{"formula": "tetragonal ordered CuIn₀.₅Ga₀.₅Se₂", "sg": "I4̄2m", "xc": "HSE06 with spin–orbit coupling", "intrinsic Seebeck coefficient along the a axis at 600 K [uV/K]": -473, "intrinsic Seebeck coefficient along the a axis at 900 K [uV/K]": -304, "thermopower S (undoped, c direction, 600 K) [uV/K]": -486, "thermopower S (undoped, c direction, 900 K) [uV/K]": -313}
{"formula": "monoclinic SrSnSe₂", "sg": "Cm", "xc": "HSE06 with spin–orbit coupling", "intrinsic thermopower along the second most conductive direction at 300 K [uV/K]": 149}
{"formula": "rhombohedral Sb₂TeSe₂", "sg": "R3̄m", "xc": "r2SCAN with spin–orbit coupling", "remark": "The undoped crystal's own electrons and holes change the coefficient by 10 μV/K or more up to 10¹⁹ per cm³ at 600 K and up to 10²⁰ at 900 K, and the second set's often at heavier doping and lower temperature too. Those values, of which some even have their sign reversed, hang on the gap, and on giving electrons and holes the same relaxation time. r2SCAN usually makes a gap too narrow. HSE06 gives these bands a gap of 0.50 eV", "S (undoped, 300 K) [uV/K]": -179, "S (undoped, 600 K) [uV/K]": -57, "S (undoped, 900 K) [uV/K]": -29}
{"formula": "trigonal MgBe₂P₂", "sg": "P3̄m1", "xc": "HSE06 with spin–orbit coupling", "intrinsic Seebeck coefficient along the a axis at 600 K [uV/K]": -162}
{"formula": "2H-LiNbS₂", "sg": "P6₃/mmc", "xc": "r2SCAN with spin–orbit coupling", "remark": "The undoped crystal's own electrons and holes change the coefficient by 10 μV/K or more up to 10¹⁸ per cm³ at 900 K, and the second set's often at heavier doping and lower temperature too. Those values hang on the gap, and on giving electrons and holes the same relaxation time. r2SCAN usually makes a gap too narrow. HSE06 gives these bands a gap of 1.14 eV", "S (undoped, 600 K) [uV/K]": -19, "S (undoped, 900 K) [uV/K]": -6}
{"formula": "HfZrS6", "sg": "Pm", "xc": "HSE06 with spin–orbit coupling", "S (undoped, 900 K) [uV/K]": -266}
{"formula": "monoclinic Ta₂PtSe₇", "sg": "C2/m", "xc": "r2SCAN with spin–orbit coupling", "remark": "The undoped crystal's own electrons and holes change the coefficient by 10 μV/K or more up to 10²⁰ per cm³ at 300 K, up to 10²¹ at 600 K and up to 10²¹ at 900 K, and the second set's often at heavier doping and lower temperature too. Those values, of which some even have their sign reversed, hang on the overlap, and on giving electrons and holes the same relaxation time. r2SCAN can close a real gap", "S (undoped, 300 K) [uV/K]": -7}
{"formula": "tetragonal Sr₅Bi₂O₂", "sg": "P4/mmm", "xc": "HSE06 with spin–orbit coupling", "S (undoped, 300 K) [uV/K]": 34}
{"formula": "tetragonal Ca₃SnTe₄", "sg": "P4/mmm", "xc": "r2SCAN with spin–orbit coupling", "remark": "The undoped crystal's own electrons and holes change the coefficient by 10 μV/K or more up to 10¹⁸ per cm³ at 900 K, and the second set's often at heavier doping and lower temperature too. Those values hang on the gap, and on giving electrons and holes the same relaxation time. r2SCAN usually makes a gap too narrow. HSE06 gives these bands a gap of 0.86 eV", "intrinsic Seebeck coefficient along the a axis at 300 K [uV/K]": 160, "thermopower S (undoped, c direction, 300 K) [uV/K]": -1124}
{"formula": "hexagonal indium monosulfide (InS)", "sg": "P6̄m2", "xc": "r2SCAN with spin–orbit coupling", "S (undoped, 600 K) [uV/K]": -418}
{"formula": "hexagonal LuAl₃C₃", "sg": "P6₃/mmc", "xc": "HSE06 with spin–orbit coupling", "S (undoped, 300 K) [uV/K]": -116}
{"formula": "IrSi3P3", "sg": "P21", "xc": "HSE06 with spin–orbit coupling", "S (undoped, 900 K) [uV/K]": -342}
{"formula": "rhombohedral Cu₂MgSn₃S₈", "sg": "R3̄m", "xc": "HSE06 with spin–orbit coupling", "intrinsic Seebeck coefficient along the a axis at 900 K [uV/K]": -335, "thermopower S (undoped, c direction, 900 K) [uV/K]": -512}
{"formula": "monoclinic KBiP₂S₆", "sg": "P2₁", "xc": "r2SCAN with spin–orbit coupling", "intrinsic thermopower along the second most conductive direction at 900 K [uV/K]": -123}
{"formula": "BaAg2SnTeS3", "sg": "P1", "xc": "HSE06 with spin–orbit coupling", "S (undoped, 600 K) [uV/K]": -150}
{"formula": "orthorhombic ruthenium(III) bromide (RuBr₃)", "sg": "Pmmn", "xc": "r2SCAN with spin–orbit coupling", "remark": "The undoped crystal's own electrons and holes change the coefficient by 10 μV/K or more up to 10²⁰ per cm³ at 300 K, up to 10²¹ at 600 K and up to 10²¹ at 900 K, and the second set's often at heavier doping and lower temperature too. Those values, of which some even have their sign reversed, hang on the gap, and on giving electrons and holes the same relaxation time. r2SCAN usually makes a gap too narrow. HSE06 gives these bands a gap of 1.11 eV; The holes are so heavy that they may hop rather than move in bands, which the calculation assumes", "thermopower S (undoped, c direction, 600 K) [uV/K]": -47, "thermopower S (undoped, c direction, 900 K) [uV/K]": 8}
{"formula": "orthorhombic Cu₂HgGeTe₂S₂", "sg": "Fmm2", "xc": "HSE06 with spin–orbit coupling", "S (undoped, 300 K) [uV/K]": -287, "S (undoped, 600 K) [uV/K]": -187, "S (undoped, 900 K) [uV/K]": -144}
{"formula": "rhombohedral Bi₃InSe₆", "sg": "R3m", "xc": "HSE06 with spin–orbit coupling", "S (undoped, 300 K) [uV/K]": -174}
{"formula": "Zr₃AlC₂ MAX phase", "xc": "HSE06 with spin–orbit coupling", "intrinsic Seebeck coefficient along the a axis at 300 K [uV/K]": 5, "intrinsic Seebeck coefficient along the a axis at 600 K [uV/K]": 11, "intrinsic Seebeck coefficient along the a axis at 900 K [uV/K]": 15, "thermopower S (undoped, c direction, 300 K) [uV/K]": -8, "thermopower S (undoped, c direction, 600 K) [uV/K]": -5, "thermopower S (undoped, c direction, 900 K) [uV/K]": -2}
{"formula": "orthorhombic TaPtS₅", "sg": "Cmcm", "xc": "r2SCAN with spin–orbit coupling", "remark": "The undoped crystal's own electrons and holes change the coefficient by 10 μV/K or more up to 10²⁰ per cm³ at 300 K, up to 10²¹ at 600 K and up to 10²¹ at 900 K, and the second set's often at heavier doping and lower temperature too. Those values hang on the overlap, and on giving electrons and holes the same relaxation time. r2SCAN can close a real gap. HSE06 gives these bands no gap", "thermopower S (undoped, c direction, 300 K) [uV/K]": 8, "thermopower S (undoped, c direction, 600 K) [uV/K]": 10, "thermopower S (undoped, c direction, 900 K) [uV/K]": 6}
{"formula": "tetragonal CuHg₂GaTe₄", "sg": "I4̄2m", "xc": "HSE06 with spin–orbit coupling", "intrinsic Seebeck coefficient along the a axis at 300 K [uV/K]": -444, "intrinsic Seebeck coefficient along the a axis at 600 K [uV/K]": -255, "intrinsic Seebeck coefficient along the a axis at 900 K [uV/K]": -174, "thermopower S (undoped, c direction, 300 K) [uV/K]": -491, "thermopower S (undoped, c direction, 600 K) [uV/K]": -239, "thermopower S (undoped, c direction, 900 K) [uV/K]": -154}
{"formula": "monoclinic Ba₃Ge₂N₂", "sg": "P2₁/m", "xc": "r2SCAN with spin–orbit coupling", "remark": "The undoped crystal's own electrons and holes change the coefficient by 10 μV/K or more up to 10²¹ per cm³ at 300 K, up to 10²¹ at 600 K and up to 10²¹ at 900 K, and the second set's often at heavier doping and lower temperature too. Those values, of which some even have their sign reversed, hang on the overlap, and on giving electrons and holes the same relaxation time. r2SCAN can close a real gap. HSE06 gives these bands no gap", "zero-doping Seebeck coefficient at 300 K in the third most conductive principal direction [uV/K]": -3, "zero-doping Seebeck coefficient at 600 K in the third most conductive principal direction [uV/K]": -6, "zero-doping Seebeck coefficient at 900 K in the third most conductive principal direction [uV/K]": -11}
{"formula": "tetragonal RuBi₄I₂", "sg": "I4/m", "xc": "r2SCAN with spin–orbit coupling", "remark": "The undoped crystal's own electrons and holes change the coefficient by 10 μV/K or more up to 10¹⁹ per cm³ at 600 K and up to 10²⁰ at 900 K, and the second set's often at heavier doping and lower temperature too. Those values, of which some even have their sign reversed, hang on the gap, and on giving electrons and holes the same relaxation time. r2SCAN usually makes a gap too narrow. HSE06 gives these bands a gap of 0.83 eV", "intrinsic Seebeck coefficient along the a axis at 300 K [uV/K]": -647, "thermopower S (undoped, c direction, 300 K) [uV/K]": -499}
{"formula": "In2Se5", "sg": "Cc", "xc": "HSE06 with spin–orbit coupling", "S (undoped, 900 K) [uV/K]": -772}